Computed values

harmonic transition-state theory on r2SCAN+rVV10//rev-vdW-DF2 predicts that the reaction CH3Cl* → CH3* + Cl* on Rh(100) (remark: the same calculation in rev-vdW-DF2 missed its lab check on barriers) has a log10 of the forward rate constant in s⁻¹ at 200 °C of 7.0, a log10 of the forward rate constant in s⁻¹ at 300 °C of 8.1, a log10 of the forward rate constant in s⁻¹ at 400 °C of 8.9, a common logarithm of the rate constant of the back reaction in s⁻¹ per site, at 300 °C and unit coverages of -7.5 and a log10 of the reactive sticking coefficient at 300 °C of -0.4.
harmonic transition-state theory on optB88-vdW//rev-vdW-DF2 predicts that Ir(acac)(CO)₂(a) → Ir(acac)(CO)(a) + CO(a) over Ir(111) carrying a preadsorbed Al layer of 11.2 per nm² (1.61 nm² cell, acac: acetylacetonate) (remark: the same calculation in rev-vdW-DF2 missed its lab check on clean surfaces' barriers; the surface itself rearranges; a bond is so stretched that an adsorbate may be little more than its pieces; the layer rearranges into a higher form than its reference, and a lower one may exist; it may split as it lands; the search may have missed a lower arrangement of the layer; a lower path, on which other bonds change too, may exist; DFT didn't follow the whole path; may be too fast, as any rise to the separated fragments isn't counted) has a log10 of the forward rate constant in s⁻¹ at 200 °C of 5.7, a log10 of the forward rate constant in s⁻¹ at 300 °C of 6.9 and a log10 of the forward rate constant in s⁻¹ at 400 °C of 7.9.